First-principles data

ordered Ba0.5Ca0.5Ag (space group No. 51) / r2SCAN / formation enthalpy: -0.3 eV per atom
Pb3TiO5 (space group P21), K on Pb's site / the study of a defect (r2SCAN, along one configuration coordinate) / FWHM of the defect emission band at 300 K: 0.56 eV / total Huang-Rhys (HR) factor of the defect centre: 13.8
ZnRu4O10 (space group No. 136) / r2SCAN / V/N: 11 A^3/atom
La4Si3 (space group No. 220) / PBEsol / formation enthalpy: -0.6 eV per atom
Pb2HfTiO6 (space group No. 107), neutral Pb vacancy, under lead-rich conditions / r2SCAN / formation energy E_f: 4.5 eV
Sc4C2As (space group No. 63) / PBEsol / shear elastic modulus: 76 GPa / Young's modulus E: 189 GPa
BiSbTeSe2 (space group No. 160) / rev-vdW-DF2 / density ρ: 6.84 g/cm^3 / signed distance to the hull of all other phases (positive above): -3 meV per atom
PbTeO3 (space group No. 11) / r2SCAN+rVV10 / formation enthalpy: -1.2 eV per atom